Within DFT (PBE), Si6Sn3Ge2C [P3, trigonal] (remark: doubtful: it includes the strain energy of another functional's geometry) is found to have a mixing enthalpy with respect to P31m Si2SnGe and P31m Si2SnC of 31.10 meV per atom.